First-principles data

| crystal | space group | theory | remark | energy of mixing from CdBiS2Br and CdBiS2I in the C2/m structure [meV/atom] |
|---|---|---|---|---|
| ordered CdBiS2I0.5Br0.5 | Cm, #8 | r2SCAN+rVV10 | doubtful: it includes the strain energy of another functional's geometry | -1.005 |